formula, space group, case, theory, remark, result
reaction SiH3CH3* → SiH2CH3* + H* on Si-terminated CoSi2(111) precovered with 6.3 CH2CHCH2 per nm², -, 1.12 nm² surface supercell, RPBE//rev-vdW-DF2, the surface itself rearranges; the search may have missed a lower arrangement of the layer; no saddle was found on the path; it binds differently on the clean surface, "E_top − E_top(clean surface) for the proposed reaction path, both vs. gas phase 2.15 eV"
the gas-phase dissociative ionization e⁻ + ZnMe(iBu) → Zn(iBu)⁺ + CH3 + 2 e⁻, -, -, CCSD(T)//ωB97X-D3(BJ), not checked against measurements, thermochemical onset at 0 K 9.89 eV
α-cristobalite SiO2(101) with a single-silanol density of 4.9 nm⁻², -, "band of the bend of OH bonded to Hf and Si (one mode per cell) at the reacting site before the step O-HfI3* + H → O-HfI2* + HI (earlier: HfI4 binds at O-H and loses I as HI), 1.6 nm² supercell", r2SCAN+rVV10, not checked against measurements, out-of-plane IR intensity per cell 120 km/mol
gas-phase protolysis Hf(N(CH3)2)3Cp + HCOOH → Hf(N(CH3)2)2(HCOO)Cp + HN(CH3)2, -, -, ωB97M-V//ωB97X-D3(BJ), this method missed its lab check on transition metals' reaction enthalpies, "heat of reaction ΔH at 298 K -106.8 kJ mol⁻¹; ΔG_rxn (100 °C, 1 bar) -102.1 kJ mol⁻¹; ΔG_rxn (200 °C, 1 bar) -101.4 kJ mol⁻¹; ΔG_rxn (300 °C, 1 bar) -100.7 kJ mol⁻¹; ΔG_rxn (400 °C, 1 bar) -100.0 kJ mol⁻¹"
Al3Sc, "Pm-3m, no. 221", "free-standing (111) nanofilm (thickness 0.94 nm), conduction along [1-21] at 300 K, 4 atomic planes thick", r²SCAN, not checked against measurements, ballistic conductance per unit width at E − EF = +0.2 eV 5.22 G₀/nm
interstitial F near the interface of amorphous Al2O3 on amorphous InGaZn4O7, -, "0.9 Å into the amorphous Al2O3 from interface 1, bonded to 1 Al + 1 Ga + 1 Zn at charge -1", TASK, one site in one model; shallow levels aren't counted, charge state stable throughout the band gap of amorphous InGaZn4O7 -1 e
TaN, "Fm-3m, no. 225", "free-standing (110) nanofilm (thickness 1.09 nm), number of atomic layers N = 7", RPBE on rescaled r2SCAN geometries, -, "electronic density of states at the Fermi energy, N(EF) 0.442 states/(eV atom)"
GaN, "P63mc, no. 186", "ordered Sc-for-Ga substitution (1 per 8 Ga sites), wurtzite, charge-neutral Ga7ScN8 supercell, space group P3m1, uniaxial tension along [0001], other stress components relaxed", r²SCAN, -, lateral strain normal to both the tensile axis and [2-1-10] at 1% elongation -0.2 %; lateral strain normal to both the tensile axis and [2-1-10] at 2.5% elongation -0.5 %; lateral strain normal to both the tensile axis and [2-1-10] at 5% elongation -1.0 %; lateral strain normal to both the tensile axis and [2-1-10] at 7.5% elongation -1.4 %; lateral strain normal to both the tensile axis and [2-1-10] at 10% elongation -1.7 %; lateral strain normal to both the tensile axis and [2-1-10] at 12.5% elongation -1.9 %
formation of Al(CH3)2* and CH3* from Al(CH3)3* on the (321) facet of Mo already carrying 7.2 CH3* per nm², -, 1.11 nm² surface supercell, rev-vdW-DF2, "this method missed its lab check on clean surfaces' barriers; the saddle has no imaginary mode on a rigid slab; the layer rearranges into a higher form than its reference, and a lower one may exist; the search may have missed a lower arrangement of the layer", saddle-point energy with respect to the gaseous reactant 0.17 eV
monoclinic ZrO2, -, "yttrium–niobium complex (Y_Zr–Nb_Zr), charge -1, spin 1/2, about C1 symmetry, nucleus: Nb with 7 O at 2.01 to 2.28 Å, part of the defect and with the most spin", HSE06, "not checked against measurements; the sign means little, as η is near 1", ⁹³Nb quadrupolar coupling constant (CQ) -113 MHz; EFG asymmetry parameter η 0.99
reaction CuCl* + Al* → AlCl* + Cu* on Al/Cu-terminated η2-CuAl(001) (axes b < c < a), -, -, harmonic transition-state theory on RPBE//rev-vdW-DF2, "the saddle is only one stage's, and another may be higher; DFT didn't follow the whole path", "log10 k_fwd (s⁻¹ per site, unit coverages) at 200 °C 6.1; log10 k_fwd (s⁻¹ per site, unit coverages) at 300 °C 7.3; log10 k_fwd (s⁻¹ per site, unit coverages) at 400 °C 8.2; log10 of the backward rate constant in site⁻¹ s⁻¹ at 300 °C and unit coverages 10.5"
hexagonal La2O3, "P-3m1, no. 164", "strontium–hafnium complex (Sr_La–Hf_La), q = -2, 4-fold coordinated O site, host O–La bond lengths 2.37–2.45 Å", r²SCAN, -, "O Bader charge (mean of 2 atoms, 3.1 Å from defect centre) -1.41 e; net atomic charge from Bader analysis for one O atom 3.5 Å from the center of the defect -1.42 e; net atomic charge from Bader analysis for one La atom 3.7 Å from the center of the defect 1.94 e; O Bader charge (mean of 2 atoms, 3.9 Å from defect centre) -1.42 e; net atomic charge from Bader analysis for one La atom 4.1 Å from the center of the defect 2.07 e; net atomic charge from Bader analysis for one La atom 4.7 Å from the center of the defect 2.08 e"
"Al0.75Sc0.25N, layered hexagonal, buckling suppressed by constraint, Hf dopant on 6.25% and compensating V_cation on 2.08% of cation sites", -, "pinned to the wurtzite polymorph's (0001) surface mesh, biaxial in-plane strain of 0%, cation disorder from a single Al32Sc12Hf3N48 SQS", r²SCAN, not checked against measurements, energy relative to the wurtzite film 205.7 meV per formula unit
a-In-Zn-O (cation ratio In:Zn = 1:1), -, "In atom (bonded to 6 O; 3.91 Å from the defect) at an O vacancy with one H 2.3 Å away (charge -1; as H on metal; the missing O was bonded to 1 In and 3 Zn; the metals nearest to the vacant site are In at 1.9 Å, Zn at 2.0 Å, Zn at 2.2 Å, Zn at 2.2 Å and In at 3.0 Å)", r²SCAN, "such values missed their lab check, which had only other elements; a learned potential made the glass; it may ionize in a larger cell; metals trap two of the electrons, and in HSE06 such forms are almost never as stable as charge +1", ¹¹⁵In quadrupolar coupling constant C_Q 166 MHz; EFG asymmetry parameter η 0.38
alpha-quartz GeO2, "P3121, no. 152", "silicon–hafnium complex (Si_Ge–Hf_Ge), charge 0, C1 symmetry, local vibrational mode: the 2nd highest of 9, mainly a stretch of O-Si", r²SCAN, may lie within the host's longitudinal optical band, fraction of the mode's kinetic energy on one O atom 1.61 Å from the defect Si atom 0.41; fraction of the mode's kinetic energy on one O atom 1.62 Å from the defect Si atom 0.30; fraction of the mode's kinetic energy localized on the defect's Si atom 0.14
diffusion of the Si vacancy along the (103)[010] symmetric tilt grain boundary in C11b MoSi2, -, -, r²SCAN, not checked against measurements, "migration barrier in the easiest direction minus the bulk's, plus the segregation energy -1.07 eV"